{"formula": "SmCuOTe", "sg": "P4/nmm", "xc": "r2SCAN", "electron effective mass m* [m0]": 0.93}
{"formula": "CuIBr3", "sg": "P-1", "xc": "r2SCAN+rVV10", "electron effective mass m* [m0]": 0.34}
{"formula": "NiPdF6", "sg": "Fm-3m", "xc": "r2SCAN+U", "electron effective mass m* [m0]": 1.30}
{"formula": "GaS2", "sg": "P-1", "xc": "r2SCAN+rVV10", "electron effective mass m* [m0]": 0.43}
{"formula": "Sr3Mn2TaO9", "sg": "P-3m1", "xc": "r2SCAN+U", "electron effective mass m* [m0]": 0.99}
{"formula": "C24H35I2NO5", "sg": "P1", "xc": "r2SCAN+rVV10", "electron effective mass m* [m0]": 11.00}
{"formula": "Sn3Se2S2", "sg": "C2/m", "xc": "r2SCAN+rVV10", "electron effective mass m* [m0]": 0.36}
{"formula": "MnTiO4", "sg": "P21/c", "xc": "r2SCAN+U", "electron effective mass m* [m0]": 2.10}
{"formula": "AgZn3(CO3)4", "sg": "C2", "xc": "r2SCAN", "electron effective mass m* [m0]": 6.70}
{"formula": "CoAt2", "sg": "I-42d", "xc": "r2SCAN+rVV10", "electron effective mass m* [m0]": 4.90}
{"formula": "KSrTiF6", "sg": "Imma", "xc": "r2SCAN+U", "electron effective mass m* [m0]": 13.00}
{"formula": "TlFe2Br6Cl2", "sg": "P-3", "xc": "r2SCAN+U+rVV10", "electron effective mass m* [m0]": 0.63}
{"formula": "C13H16AgBrN2", "sg": "P-1", "xc": "r2SCAN+rVV10", "electron effective mass m* [m0]": 9.00}
{"formula": "C12H24Br2FeN24O6", "sg": "P-1", "xc": "r2SCAN+rVV10", "electron effective mass m* [m0]": 15.00}
{"formula": "CsTlGeBr2Cl2", "sg": "I4mm", "xc": "r2SCAN+rVV10", "electron effective mass m* [m0]": 0.34}
{"formula": "NaGeO(AsO4)", "sg": "C2/c", "xc": "r2SCAN", "electron effective mass m* [m0]": 0.38}
{"formula": "Gd5Tc2O12", "sg": "C2/m", "xc": "r2SCAN", "electron effective mass m* [m0]": 36.00}
{"formula": "Sr2CoHfO6", "sg": "Fm-3m", "xc": "r2SCAN+U", "electron effective mass m* [m0]": 3.40}
{"formula": "B2O3", "sg": "C2/m", "xc": "r2SCAN+rVV10", "electron effective mass m* [m0]": 1.40}
{"formula": "C40H28O2P2", "sg": "P-1", "xc": "r2SCAN+rVV10", "electron effective mass m* [m0]": 8.70}
{"formula": "PuP5", "sg": "P21/m", "xc": "r2SCAN", "electron effective mass m* [m0]": 1.50}
{"formula": "Pb2Zn3(PO4)2(TeO3)2", "sg": "P21/c", "xc": "r2SCAN", "electron effective mass m* [m0]": 0.52}
{"formula": "Na3Ca2TcO6", "sg": "C2/m", "xc": "r2SCAN", "electron effective mass m* [m0]": 19.00}
{"formula": "Cu2CoSnS4", "sg": "I-42m", "xc": "r2SCAN", "electron effective mass m* [m0]": 1.80}